Calculations on a hydrogen–hydrogen defect pair (H(i)–H(i)) in Si (charge 0, nearly D2d symmetry, local vibrational mode: the highest of 4, mainly a stretch of H-H) with PBEsol at r2SCAN's lattice yield a harmonic vibrational frequency (64-site supercell, single k-point) of 3452 cm⁻¹. With rev-vdW-DF2, we obtain for the band of the O-H stretch of weakly hydrogen-bonded OH bonded to Si (2 modes per cell) at the reacting site before the step O-H* + HfCp(NMe2)3 → O-Hf(C5H5)(NMe2)2* + HNMe2 on Q³ α-cristobalite SiO2(101) surface (4.9 SiOH nm⁻²) (slab model with a cell area of 1.6 nm²) (remark: such values missed their lab check in r2SCAN+rVV10) an intensity-weighted band centre (harmonic) of 3539 cm⁻¹.